Calculated properties

hybrid DFT (HSE06) predicts that Al4Sb3P in P-43m (remark: doubtful: it includes the strain energy of another functional's geometry) has a mixing energy relative to AlP and AlSb in the F4̄3m structure of 57.06 meV atom⁻¹.
DFT (PBE) gives ordered AlSb₀.₂₅P₀.₇₅ in P4̄3m (remark: doubtful: it includes the strain energy of another functional's geometry) a mixing energy relative to AlP and AlSb in the F4̄3m structure of 62.38 meV atom⁻¹.